First-principles data

Within r²SCAN, Pt2HfB (space group P6_222) is found to have a volume of 15.1 Å³ per atom.

InCuRb2I6 (space group R3) was studied in r2SCAN+rVV10, where its volume equals 39.7 Å³ per atom.